1. α-cristobalite SiO2(101) surface with 4.9 single silanol groups/nm², reaction O-AlMe2* + H2 → O-AlHMe* + CH4 (co-reactant's ligand exchange; following O-H* + AlMe3 → O-AlMe2* + CH4; the grafted Al is bonded to one O and one OH of the surface), computational cell spanning 1.63 nm^2: HSE06-D3(BJ)//r²SCAN+rVV10 with a CCSD(T) cluster correction (remark: not checked against measurements; includes a rearrangement after desorption) desorption energy of the gaseous product -0.53 eV